First-principles data

DFT (PBE) predicts that a neutral vacancy on the C sublattice (next to 3 Nb and 3 Ta) in monoclinic TaNbC (#10) (vs. pure elements, 24 atoms/cell) has an energy of formation of 2.93 eV.
PET-OMAD-S (machine-learned potential) predicts that a neutral Se-on-Pb antisite defect (next to 1 S, 2 Se and 3 Te) in triclinic ordered PbS0.25Se0.25Te0.5 (#2) (vs. pure elements, 32 atoms/cell) has an energy of formation of 1.87 eV.